Computed values

GaF3 in amorphous form, ligand transfer F* + TiCl4 → Cl* + TiFCl3, which hands Cl to a top Ga atom (originally bonded to 5 F), 1.39 nm² cell
functional: r2SCAN+rVV10
remark: one site of one small amorphous model; the saddle may be that of another motion
interatomic Cl-Ga distance in the activated complex (bond made by the reaction): 2.14 Å
interatomic Ti-F distance in the activated complex (bond made by the reaction): 1.93 Å
r(Ti-Cl) at the TS, bond broken: 3.27 Å
r(F-Ga) at the TS, bond broken: 1.96 Å
lower bound on the magnitude of the transition-state imaginary frequency: 38 cm^-1